Calculated properties

Calculations on trigonal TiMoTe₃F (space group P3m1) with r²SCAN+rVV10 yield a conduction-band density-of-states effective mass of 3.0 mₑ, an effective density of states in the conduction band at 300 K of 1.3e+20 cm⁻³, a separation between the lowest conduction band and the next one of the same spin of 0.59 eV, a separation between E_c↑ and E_c↓ of 0.13 eV, a hole effective mass m_p* of 1.3 mₑ and a m_h* (DOS) of 2.0 mₑ. With DFT (r2SCAN), we obtain for LaOSe (space group I4/mmm) a conduction-band density-of-states effective mass of 0.64 mₑ, an effective density of states in the conduction band at 300 K of 1.3e+19 cm⁻³, a splitting between the lowest and second-lowest conduction bands of 1.18 eV, a hole effective mass m_p* of 0.90 mₑ, a m_h* (DOS) of 1.6 mₑ and an effective density of states in the valence band at 300 K of 5.3e+19 cm⁻³. With DFT (r2SCAN), we obtain for trigonal KGd(SeO₄)₂ (space group P3̄m1) a conduction-band density-of-states effective mass of 0.42 mₑ, an effective density of states in the conduction band at 300 K of 6.8e+18 cm⁻³, a separation between the lowest conduction band and the next one of the same spin of 1.04 eV, a separation between E_c↑ and E_c↓ of 0.16 eV, a hole effective mass m_p* of 8.5 mₑ and a m_h* (DOS) of 6.3 mₑ. With r²SCAN+U, we obtain for orthorhombic KCrF₄ (space group Cmcm) a conduction-band density-of-states effective mass of 3.4 mₑ, an effective density of states in the conduction band at 300 K of 1.6e+20 cm⁻³, a separation between the lowest conduction band and the next one of the same spin of 0.23 eV, a m_h* (DOS) of 39 mₑ, an effective density of states in the valence band at 300 K of 6.1e+21 cm⁻³ and an E(VB) − E(VB−1) in the spin channel of the valence-band maximum of 0.00 eV. Calculations on trigonal TlTaTeO₆ (space group P312) with DFT (r2SCAN) yield a conduction-band density-of-states effective mass of 0.77 mₑ, an effective density of states in the conduction band at 300 K of 1.7e+19 cm⁻³, a splitting between the lowest and second-lowest conduction bands of 2.39 eV, a hole effective mass m_p* of 0.78 mₑ, a m_h* (DOS) of 0.89 mₑ and an effective density of states in the valence band at 300 K of 2.1e+19 cm⁻³. With r²SCAN+rVV10, we obtain for monoclinic RbGaS₂ (space group C2/c) a conduction-band density-of-states effective mass of 0.33 mₑ, an effective density of states in the conduction band at 300 K of 4.7e+18 cm⁻³, a splitting between the lowest and second-lowest conduction bands of 0.28 eV, a hole effective mass m_p* of 1.8 mₑ, a m_h* (DOS) of 3.4 mₑ and an effective density of states in the valence band at 300 K of 1.6e+20 cm⁻³. Calculations on monoclinic Sr₂NbVO₆ (space group C2/m) with r²SCAN+U yield a conduction-band density-of-states effective mass of 2.0 mₑ, an effective density of states in the conduction band at 300 K of 7.1e+19 cm⁻³, a separation between the lowest conduction band and the next one of the same spin of 0.36 eV, a hole effective mass m_p* of 4.4 mₑ, a m_h* (DOS) of 11 mₑ and an effective density of states in the valence band at 300 K of 9.3e+20 cm⁻³. With DFT (r2SCAN), we obtain for monoclinic TlCr₂V₃S₈ (space group Cm) a conduction-band density-of-states effective mass of 10 mₑ, an effective density of states in the conduction band at 300 K of 8.5e+20 cm⁻³, a separation between the lowest conduction band and the next one of the same spin of 0.12 eV, a separation between E_c↑ and E_c↓ of 0.06 eV, a hole effective mass m_p* of 1.7 mₑ and a m_h* (DOS) of 1.5 mₑ. Calculations on rhombohedral Rb₂NaRh₃F₁₂ (space group R3̄m) with DFT (r2SCAN) yield a conduction-band density-of-states effective mass of 14 mₑ, an effective density of states in the conduction band at 300 K of 1.3e+21 cm⁻³, a splitting between the lowest and second-lowest conduction bands of 0.00 eV, a hole effective mass m_p* of 8.7 mₑ, a m_h* (DOS) of 19 mₑ and an effective density of states in the valence band at 300 K of 2e+21 cm⁻³. Calculations on monoclinic NaTl₃Np₂Te₆ (space group C2/m) with r²SCAN+rVV10 yield a conduction-band density-of-states effective mass of 14 mₑ, an effective density of states in the conduction band at 300 K of 1.2e+21 cm⁻³, a separation between the lowest conduction band and the next one of the same spin of 0.00 eV, a hole effective mass m_p* of 1.1 mₑ, a m_h* (DOS) of 1.6 mₑ and an effective density of states in the valence band at 300 K of 5.2e+19 cm⁻³. With r²SCAN+U+rVV10, we obtain for triclinic CsNa₂TiBr₆ (space group P1) a conduction-band density-of-states effective mass of 5.2 mₑ, an effective density of states in the conduction band at 300 K of 3e+20 cm⁻³, a separation between the lowest conduction band and the next one of the same spin of 0.06 eV, a separation between E_c↑ and E_c↓ of 0.71 eV, a hole effective mass m_p* of 8.3 mₑ and a m_h* (DOS) of 6.0 mₑ. Calculations on C28H40N2 (space group P-1) with r²SCAN+rVV10 yield a conduction-band density-of-states effective mass of 13 mₑ, an effective density of states in the conduction band at 300 K of 1.2e+21 cm⁻³, a splitting between the lowest and second-lowest conduction bands of 1.47 eV, a hole effective mass m_p* of 11 mₑ, a m_h* (DOS) of 6.0 mₑ and an effective density of states in the valence band at 300 K of 3.7e+20 cm⁻³. Calculations on orthorhombic C₈H₁₃NO₅S (space group Cmc2₁) with r²SCAN+rVV10 yield a conduction-band density-of-states effective mass of 4.8 mₑ, an effective density of states in the conduction band at 300 K of 2.6e+20 cm⁻³, a splitting between the lowest and second-lowest conduction bands of 0.03 eV, a hole effective mass m_p* of 3.2 mₑ, a m_h* (DOS) of 4.4 mₑ and an effective density of states in the valence band at 300 K of 2.3e+20 cm⁻³. Calculations on Ba2LaFeO6 (space group Fm-3m) with r²SCAN+U yield a conduction-band density-of-states effective mass of 6.7 mₑ, an effective density of states in the conduction band at 300 K of 4.3e+20 cm⁻³, a separation between the lowest conduction band and the next one of the same spin of 0.00 eV, a hole effective mass m_p* of 3.4 mₑ, a m_h* (DOS) of 10 mₑ and an effective density of states in the valence band at 300 K of 8.4e+20 cm⁻³. Calculations on tetragonal AgBS₂O₈ (space group P4/ncc) with DFT (r2SCAN) yield a conduction-band density-of-states effective mass of 0.70 mₑ, an effective density of states in the conduction band at 300 K of 1.5e+19 cm⁻³, a splitting between the lowest and second-lowest conduction bands of 1.03 eV, a hole effective mass m_p* of 12 mₑ, a m_h* (DOS) of 23 mₑ and an effective density of states in the valence band at 300 K of 2.8e+21 cm⁻³. Calculations on rhombohedral BaCd₃Br₈ (space group R3̄m) with r²SCAN+rVV10 yield a conduction-band density-of-states effective mass of 0.33 mₑ, an effective density of states in the conduction band at 300 K of 4.7e+18 cm⁻³, a splitting between the lowest and second-lowest conduction bands of 0.72 eV, a hole effective mass m_p* of 1.8 mₑ, a m_h* (DOS) of 8.4 mₑ and an effective density of states in the valence band at 300 K of 6.1e+20 cm⁻³. Calculations on rhombohedral Li₂PdTeO₆ (space group R3) with DFT (r2SCAN) yield a conduction-band density-of-states effective mass of 12 mₑ, an effective density of states in the conduction band at 300 K of 1.1e+21 cm⁻³, a splitting between the lowest and second-lowest conduction bands of 0.20 eV, a hole effective mass m_p* of 4.6 mₑ, a m_h* (DOS) of 15 mₑ and an effective density of states in the valence band at 300 K of 1.5e+21 cm⁻³. With r²SCAN+rVV10, we obtain for CsGaNpBr6 (space group P312) a conduction-band density-of-states effective mass of 9.3 mₑ, an effective density of states in the conduction band at 300 K of 7.2e+20 cm⁻³, a separation between the lowest conduction band and the next one of the same spin of 0.00 eV, a separation between E_c↑ and E_c↓ of 0.65 eV, a hole effective mass m_p* of 6.3 mₑ and a m_h* (DOS) of 3.4 mₑ. Calculations on monoclinic Cs₃Sr₂UO₆ (space group C2/m) with r²SCAN+U yield a conduction-band density-of-states effective mass of 1.3 mₑ, an effective density of states in the conduction band at 300 K of 3.8e+19 cm⁻³, a separation between the lowest conduction band and the next one of the same spin of 0.51 eV, a separation between E_c↑ and E_c↓ of 0.01 eV, a m_h* (DOS) of 23 mₑ and an effective density of states in the valence band at 300 K of 2.7e+21 cm⁻³. With r²SCAN+rVV10, we obtain for monoclinic CaGa₂Br₈ (space group C2/m) a conduction-band density-of-states effective mass of 0.52 mₑ, an effective density of states in the conduction band at 300 K of 9.4e+18 cm⁻³, a splitting between the lowest and second-lowest conduction bands of 0.61 eV, a hole effective mass m_p* of 3.9 mₑ, a m_h* (DOS) of 6.2 mₑ and an effective density of states in the valence band at 300 K of 3.8e+20 cm⁻³. Calculations on monoclinic (NH₄)₂C₄O₄ (ammonium squarate) (space group P2₁/c) with r²SCAN+rVV10 yield a conduction-band density-of-states effective mass of 9.9 mₑ, an effective density of states in the conduction band at 300 K of 7.8e+20 cm⁻³, a splitting between the lowest and second-lowest conduction bands of 0.00 eV, a hole effective mass m_p* of 6.8 mₑ, a m_h* (DOS) of 8.4 mₑ and an effective density of states in the valence band at 300 K of 6.1e+20 cm⁻³. Calculations on tetragonal Fr₅AuPoO₂ (space group P4/mmm) with r²SCAN+rVV10 yield a conduction-band density-of-states effective mass of 0.40 mₑ, an effective density of states in the conduction band at 300 K of 6.4e+18 cm⁻³, a splitting between the lowest and second-lowest conduction bands of 1.27 eV, a hole effective mass m_p* of 2.1 mₑ, a m_h* (DOS) of 7.7 mₑ and an effective density of states in the valence band at 300 K of 5.4e+20 cm⁻³. Calculations on orthorhombic MgB₂C₂ (space group Cmce) with DFT (r2SCAN) yield a conduction-band density-of-states effective mass of 1.4 mₑ, an effective density of states in the conduction band at 300 K of 4.3e+19 cm⁻³, a splitting between the lowest and second-lowest conduction bands of 0.00 eV, a hole effective mass m_p* of 0.64 mₑ, a m_h* (DOS) of 1.6 mₑ and an effective density of states in the valence band at 300 K of 5e+19 cm⁻³. With DFT (r2SCAN), we obtain for triclinic KPb₂CuF₈ (space group P1̄) a conduction-band density-of-states effective mass of 10 mₑ, an effective density of states in the conduction band at 300 K of 8.3e+20 cm⁻³, a splitting between the lowest and second-lowest conduction bands of 4.65 eV, a hole effective mass m_p* of 3.3 mₑ, a m_h* (DOS) of 3.7 mₑ and an effective density of states in the valence band at 300 K of 1.8e+20 cm⁻³.